DFT results

Y5P4Te (Immm, orthorhombic) by r²SCAN -> reflectance (450 nm) 35 %, reflectance (550 nm) 33 %, reflectance (633 nm) 32 %, reflectance (650 nm) 32 %